Simulation summary

PBEsol+D3 gives Al4Ga4P3As4Sb (space group Pm, monoclinic) (remark: doubtful: it includes the strain energy of another functional's geometry) an energy of mixing from Ga8P3As4Sb and Al8P3As4Sb in the Pm structure of 4.569 meV/atom.